Calculations on gaseous SeBr (name: selenium monobromide) with ωB97M-V//ωB97X-D3(BJ) yield a contribution of selenium 4p atomic orbitals to the molecular orbital that loses an electron on vertical ionization of 81 %, a contribution of bromine 4p atomic orbitals to the molecular orbital that loses an electron on vertical ionization of 19 % and an RMS radius of the vertically ionized orbital of 1.6 Å.